Formula  Symmetry  System  Method  Harmonic wavenumber (64-site cell, one k-point) [cm-1]
zinc-blende indium(III) phosphide  No. 216  complex of a N dopant on a P site and a Mg dopant on an In site (N_{P}–Mg_{In}), charge -1, C3v symmetry, local vibrational mode: the highest of 4, mainly a stretch of Mg-N  HSE06 at r²SCAN's lattice  454